Computed values

1. As2 Ni2 Sr1 (I4/mmm, tetragonal): PBEsol+DMFT largest screened d-shell local moment in the paramagnetic phase 0.063 μ_B, instantaneous d-shell moment (maximum over sites) 0.966 μ_B, effective mass enhancement 1.272
2. SrAu4Sb (F-43m): DFT (r2SCAN) (remark: without LO-TO splitting) highest Γ-point phonon frequency 173 cm^-1
3. AlB2-type TiB2 (P6/mmm), -1.2% biaxial strain in the (10-10) plane: r2SCAN-L DOS within ~0.2 eV of EF 0.134 states/eV per atom, elastic strain energy 5.322 meV/atom, average in-plane stress (tensile positive) -8.014 GPa
4. Cd1 Mg3 O4 (P3m1, trigonal): WC average volume per atom 13 Å3/atom
5. MgSiPSb (I212121): DFT (PBEsol) (remark: doubtful) average ε∞ 11.57, orientationally averaged refractive index in the long-wavelength limit 3.402
6. Sb2Se2Te (R-3m), -2% uniaxial strain along [0001]: HSE06+D3(BJ) computed energy gap 0.5 eV
7. Co6 Mo1 Ti1 (P4/mmm, tetragonal), constrained to the TiMoRu6 lattice: PBEsol+DMFT largest screened d-shell local moment in the paramagnetic phase 0.631 μ_B, instantaneous d-shell moment (maximum over sites) 1.821 μ_B, effective mass enhancement 2.020
8. Ga1 In1 S2 Se1 (Cmc2_1, orthorhombic), uniaxial strain ε = -1.5% along [010]: GW (G0W0@r2SCAN) computed energy gap 2.5 eV